First-principles data

Within derived from the RPA on a second structure type (on r²SCAN's orbitals), ZrCuIn (space group F-43m, no. 216) is found to have an absolute RPA energy difference from the ZrBeSi-type form of 11 meV per atom.